r2SCAN+rVV10 run on polar orthorhombic (Pca21) ZrO2 with N on 3.12% of the anion sites and F on 3.12% of the anion sites, stress-free, Zr32O60N2F2 cell, uniform polarization reversal with the polar and spacer layers swapping roles finished: volume per cation site (at the transition state) = 34.27 Å³, calculated band gap (at the transition state) = 3.9 eV